## HfTiB3 (Cmcm)
r2SCAN results
elastic constant (C11): 454 GPa
elastic constant (C12): 111 GPa
elastic constant (C13): 108 GPa
elastic constant (C22): 544 GPa
elastic constant (C23): 57.6 GPa
elastic constant (C33): 595 GPa

## Nd2OSeF2 (P6_3/m, No. 176)
r2SCAN results
elastic constant (C11): 141 GPa
elastic constant (C12): 56.5 GPa
elastic constant (C13): 57.3 GPa
elastic constant (C33): 189 GPa
elastic constant (C44): 49.3 GPa

## La5BiS4 (I4/mmm, No. 139)
r2SCAN+rVV10 results
elastic constant (C11): 125 GPa
elastic constant (C12): 78.2 GPa
elastic constant (C13): 20.5 GPa
elastic constant (C33): 187 GPa
elastic constant (C44): 23.4 GPa
elastic constant (C66): 82.9 GPa

## Hf2MoCu (P4/mmm)
r2SCAN results
elastic constant (C11): 228 GPa
elastic constant (C12): 126 GPa
elastic constant (C13): 97.2 GPa
elastic constant (C33): 193 GPa
elastic constant (C44): 55.3 GPa
elastic constant (C66): 46.1 GPa

## cubic perovskite barium germanate
r2SCAN results
elastic constant (C11): 276 GPa
elastic constant (C12): 117 GPa
elastic constant (C44): 164 GPa

## Nb2NiGe (P2_1/m, No. 11)
r2SCAN results
elastic constant (C46): -19.4 GPa

## C14H14O2S2 (P-1)
r2SCAN+rVV10 results
elastic constant (C24): -3.1 GPa
elastic constant (C25): 3.6 GPa
elastic constant (C26): -3.2 GPa
elastic constant (C34): 4.7 GPa
elastic constant (C35): 3.0 GPa
elastic constant (C36): 3.7 GPa

## Y2Rh4PtB4 (Fmmm)
r2SCAN results
elastic constant (C44): 64.5 GPa
elastic constant (C55): 93.4 GPa
elastic constant (C66): 69.1 GPa

## Ni5Te (P-62m, No. 189)
r2SCAN results
elastic constant (C11): 280 GPa
elastic constant (C12): 159 GPa
elastic constant (C13): 121 GPa
elastic constant (C33): 272 GPa
elastic constant (C44): 53.8 GPa

## La4Sn2O (P2_1/m, No. 11)
r2SCAN results
elastic constant (C11): 88.9 GPa
elastic constant (C12): 20.1 GPa
elastic constant (C13): 35.1 GPa
elastic constant (C22): 78.9 GPa
elastic constant (C23): 29.4 GPa
elastic constant (C33): 110 GPa

## TiMnFeAl (F-43m)
r2SCAN results
elastic constant (C11): 165 GPa
elastic constant (C12): 84.8 GPa
elastic constant (C44): 97.8 GPa

## Ba2MgMo4O10(SeO3)4 (P1, No. 1)
r2SCAN+U results
elastic constant (C44): 30.9 GPa
elastic constant (C55): 18.6 GPa
elastic constant (C66): 26.8 GPa
elastic constant (C14): -2.1 GPa
elastic constant (C15): 8.6 GPa
elastic constant (C16): -7.5 GPa